- amorphous InGaZnO4 quenched at 270 K/ps, Ga atom (bonded to 4 O; 3.56 Å from the defect) at interstitial H (charge +1; as a hydroxyl; nearest metals Zn at 2.4 Å, Zn at 2.6 Å, In at 2.7 Å, Ga at 3.0 Å and In at 3.0 Å): HSE06 on r²SCAN geometries (remark: such values missed their lab check; a learned potential made the glass; includes a lasting rearrangement of the glass) nuclear quadrupole coupling constant C_Q of ⁷¹Ga -22.8 MHz